{"compound": "gas-phase silylation reaction ScBr3 + Si2Cl6 → Sc(SiCl3)Br2 + SiBrCl3", "method": "PW6B95-D3(BJ)//ωB97X-D3(BJ)", "remark": "not checked against measurements; the saddle lies below the separated products", "activation enthalpy at 298 K (from separated reactants, singlet path) [kJ/mol]": 48.2}
{"compound": "the gas-phase insertion VCl4 + SiF2 → V(SiClF2)Cl3", "method": "ωB97M-V//ωB97X-D3(BJ)", "remark": "this method missed its lab check on activation energies", "activation enthalpy at 298 K (from separated reactants, doublet path) [kJ/mol]": -2.5}
{"compound": "TaF5 + CH3C(O)OH → Ta(CH3C(O)O)F4 + HF (protonolysis, gas phase)", "method": "PW6B95-D3(BJ)//ωB97X-D3(BJ)", "remark": "the same calculation in ωB97M-V missed its lab check on activation energies; the saddle lies below the separated products", "activation enthalpy at 298 K (from separated reactants, singlet path) [kJ/mol]": -19.1}
{"compound": "the gas-phase addition VOCl3 + HI → V(OH)Cl3I", "method": "PW6B95-D3(BJ)//ωB97X-D3(BJ)", "remark": "not checked against measurements", "activation enthalpy at 298 K (from separated reactants, singlet path) [kJ/mol]": 90.5}
{"compound": "the gas-phase ligand exchange SiH2(CH3)(N(CH3)2) + BH3 → SiH3N(CH3)2 + BH2CH3", "method": "PBE0-D3(BJ)//ωB97X-D3(BJ)", "remark": "not checked against measurements", "activation enthalpy at 298 K (from separated reactants, singlet path) [kJ/mol]": 7.9}
{"compound": "bimolecular gas-phase insertion step SiCl2 + Nb(CH3)3Cl2 → Nb(SiCl2CH3)(CH3)2Cl2", "method": "ωB97M-V//ωB97X-D3(BJ)", "remark": "this method missed its lab check on activation energies; a lower saddle may exist", "activation enthalpy at 298 K (from separated reactants, singlet path) [kJ/mol]": 9.9}
{"compound": "gas-phase protolysis YCp3 + CH3OH → Y(CH3O)Cp2 + CpH", "method": "r²SCAN-D4//ωB97X-D3(BJ)", "remark": "the same calculation in ωB97M-V missed its lab check on activation energies; the saddle lies below the separated products", "activation enthalpy at 298 K (from separated reactants, singlet path) [kJ/mol]": -17.9}
{"compound": "abstraction reaction GeH4 + O → GeH3 + OH in the gas phase", "method": "PW6B95-D3(BJ)//ωB97X-D3(BJ)", "remark": "the same calculation in ωB97M-V missed its lab check on activation energies", "activation enthalpy at 298 K (from separated reactants, triplet path) [kJ/mol]": -10.4}
{"compound": "the gas-phase ligand exchange SnCl2 + SiH2I2 → SnClI + SiH2ClI", "method": "CCSD(T)//ωB97X-D3(BJ)", "remark": "not checked against measurements; its basis overbinds saddles with such heavy atoms, so the barrier is probably too low", "activation enthalpy at 298 K (from separated reactants, singlet path) [kJ/mol]": 34.5}
{"compound": "gas-phase proton-transfer reaction RuF5 + HBr → RuBrF4 + HF", "method": "r²SCAN-D4//ωB97X-D3(BJ)", "remark": "the same calculation in ωB97M-V missed its lab check on activation energies", "activation enthalpy at 298 K (from separated reactants, quartet path) [kJ/mol]": -72.8}
{"compound": "Rh(CH2CHCH2)(CO) + N2H4 → Rh(CH2CHCH2)(NH2)2(CO) (gas phase, oxidative addition)", "method": "CCSD(T)//ωB97X-D3(BJ)", "remark": "the same calculation in ωB97M-V missed its lab check on activation energies; spin-contaminated; its basis overbinds saddles with such heavy atoms, so the barrier is probably too low", "activation enthalpy at 298 K (from separated reactants, singlet path) [kJ/mol]": 36.4}
{"compound": "gas-phase oxidative addition Ru(CH3)Cp(CO) + CH3OH → RuH(CH3O)(CH3)Cp(CO)", "method": "ωB97M-V//ωB97X-D3(BJ)", "remark": "this method missed its lab check on activation energies", "activation enthalpy at 298 K (from separated reactants, singlet path) [kJ/mol]": 36.5}
{"compound": "the gas-phase ligand exchange Pt(CH3)2F4 + Al(CH3)3 → Pt(CH3)3F3 + Al(CH3)2F", "method": "r²SCAN-D4//ωB97X-D3(BJ)", "remark": "not checked against measurements", "activation enthalpy at 298 K (from separated reactants, singlet path) [kJ/mol]": 13.0}
{"compound": "the gas-phase addition MoO2Cl2 + HF → MoO(OH)Cl2F", "method": "PBE0-D3(BJ)//ωB97X-D3(BJ)", "remark": "not checked against measurements", "activation enthalpy at 298 K (from separated reactants, singlet path) [kJ/mol]": 53.2}
{"compound": "the gas-phase protolysis TaH2Cp2F + HF → TaHCp2F2 + H2", "method": "ωB97M-V//ωB97X-D3(BJ)", "remark": "this method missed its lab check on activation energies", "activation enthalpy at 298 K (from separated reactants, singlet path) [kJ/mol]": 47.7}
{"compound": "gas-phase reaction CoCp(CO) + Si(OOH)(OSiH3)3 → CoH(OOSi(OSiH3)3)Cp(CO)", "system": "second reactant: a molecular model of a hydroperoxide; surface modeled: silica", "method": "ωB97M-V//ωB97X-D3(BJ)", "remark": "not checked against measurements", "activation enthalpy at 298 K (from separated reactants, triplet path) [kJ/mol]": 81.1}
{"compound": "gas-phase protolysis Rh(EtCp)(chd) + CH3OH → Rh(CH3O)(chd) + EtCpH", "system": "EtCpH: 1-ethylcyclopentadiene, chd: 1,3-cyclohexadiene", "method": "PBE0-D3(BJ)//ωB97X-D3(BJ)", "remark": "the same calculation in ωB97M-V missed its lab check on activation energies; the saddle lies below the separated products", "activation enthalpy at 298 K (from separated reactants, singlet path) [kJ/mol]": 124.3}
{"compound": "gas-phase oxygen atom transfer (OAT) reaction of Ru(CO)3 with N2O forming RuO(CO)3 and N2", "method": "ωB97M-V//ωB97X-D3(BJ)", "remark": "this method missed its lab check on activation energies; spin-contaminated; a far lower saddle may exist", "activation enthalpy at 298 K (from separated reactants, singlet path) [kJ/mol]": -9.5}
{"compound": "gas-phase ligand-exchange reaction ReF6 + SiH(CH3)3 → ReHF5 + SiF(CH3)3", "method": "ωB97M-V//ωB97X-D3(BJ)", "remark": "not checked against measurements; part of the path wasn't followed, so the barrier may be higher; strong spin-orbit coupling is left out", "activation enthalpy at 298 K (from separated reactants, doublet path) [kJ/mol]": 33.7}
{"compound": "gas-phase oxidative addition MoCp2 + GeH4 → MoH(GeH3)Cp2", "method": "PBE0-D3(BJ)//ωB97X-D3(BJ)", "remark": "the same calculation in ωB97M-V missed its lab check on activation energies", "activation enthalpy at 298 K (from separated reactants, triplet path) [kJ/mol]": 33.5}
{"compound": "gas-phase proton-transfer reaction Ta(NH2)2I3 + NH3 → Ta(NH2)3I2 + HI", "method": "r²SCAN-D4//ωB97X-D3(BJ)", "remark": "the same calculation in ωB97M-V missed its lab check on activation energies; the saddle lies below the separated products", "activation enthalpy at 298 K (from separated reactants, singlet path) [kJ/mol]": 7.9}
{"compound": "gas-phase ligand-exchange reaction GeH4 + Al(C2H5)3 → GeH3CH2CH3 + AlH(C2H5)2", "method": "PBE0-D3(BJ)//ωB97X-D3(BJ)", "remark": "not checked against measurements", "activation enthalpy at 298 K (from separated reactants, singlet path) [kJ/mol]": 89.4}
{"compound": "gas-phase proton-transfer reaction Hf(CH3O)2Cl2 + CH3OH → Hf(CH3O)3Cl + HCl", "method": "r²SCAN-D4//ωB97X-D3(BJ)", "remark": "the same calculation in ωB97M-V missed its lab check on activation energies; the saddle lies below the separated products", "activation enthalpy at 298 K (from separated reactants, singlet path) [kJ/mol]": 3.2}
{"compound": "Ru(CH2CHCH2)2 + CH3CH2I → Ru(CH2CHCH2)2(C2H5)I (gas phase, oxidative addition)", "method": "ωB97M-V//ωB97X-D3(BJ)", "remark": "this method missed its lab check on activation energies; part of the path wasn't followed, so the barrier may be higher; backside and radical paths weren't searched", "activation enthalpy at 298 K (from separated reactants, singlet path) [kJ/mol]": -41.9}
{"compound": "the gas-phase protolysis Ga(C2H5)2(OH) + H2O → Ga(C2H5)(OH)2 + C2H6", "method": "CCSD(T)//ωB97X-D3(BJ)", "remark": "the same calculation in ωB97M-V missed its lab check on activation energies; its basis overbinds saddles with such heavy atoms, so the barrier is probably too low", "activation enthalpy at 298 K (from separated reactants, singlet path) [kJ/mol]": 54.1}
{"compound": "gas-phase proton-transfer reaction BCl2F + HF → BClF2 + HCl", "method": "CCSD(T)//ωB97X-D3(BJ)", "remark": "the same calculation in ωB97M-V missed its lab check on activation energies", "activation enthalpy at 298 K (from separated reactants, singlet path) [kJ/mol]": 60.9}
{"compound": "gas-phase reaction (MeCp)Rh(1,3-chd) + PH3 → Rh(PH2)(1,3-chd) + MeCpH", "system": "MeCpH: 1-methylcyclopentadiene, chd: 1,3-cyclohexadiene", "method": "PBE0-D3(BJ)//ωB97X-D3(BJ)", "remark": "the same calculation in ωB97M-V missed its lab check on activation energies; the saddle lies below the separated products", "activation enthalpy at 298 K (from separated reactants, singlet path) [kJ/mol]": 96.6}
{"compound": "gas-phase Cl2 oxidative addition to Rh(Me-amd)(CO)2 (product Rh(Me-amd)Cl2(CO)2)", "system": "Me-amd: N,N'-dimethylacetamidinate", "method": "ωB97M-V//ωB97X-D3(BJ)", "remark": "this method missed its lab check on activation energies; spin-contaminated", "activation enthalpy at 298 K (from separated reactants, singlet path) [kJ/mol]": 23.2}
{"compound": "the gas-phase ligand exchange GeH4 + SiH2I2 → GeH3I + SiH3I", "method": "r²SCAN-D4//ωB97X-D3(BJ)", "remark": "not checked against measurements", "activation enthalpy at 298 K (from separated reactants, singlet path) [kJ/mol]": 164.2}
{"compound": "the gas-phase protolysis Co(EtCp)2 + HCl → Co(EtCp)Cl + EtCpH", "system": "EtCpH: 1-ethylcyclopentadiene", "method": "ωB97M-V//ωB97X-D3(BJ)", "remark": "this method missed its lab check on activation energies; part of the path wasn't followed, so the barrier may be higher", "activation enthalpy at 298 K (from separated reactants, quartet path) [kJ/mol]": 51.7}
{"compound": "gas-phase protolysis Nb((CH3)3CN)(N(CH3)2)3 + (CH3)3CNH2 → Nb((CH3)3CNH)((CH3)3CN)(N(CH3)2)2 + HN(CH3)2", "method": "PW6B95-D3(BJ)//ωB97X-D3(BJ)", "remark": "the same calculation in ωB97M-V missed its lab check on activation energies", "activation enthalpy at 298 K (from separated reactants, singlet path) [kJ/mol]": 16.3}
{"compound": "gas-phase proton-transfer reaction InH(CH3)2 + H2 → InH2(CH3) + CH4", "method": "r²SCAN-D4//ωB97X-D3(BJ)", "remark": "the same calculation in ωB97M-V missed its lab check on activation energies", "activation enthalpy at 298 K (from separated reactants, singlet path) [kJ/mol]": 122.9}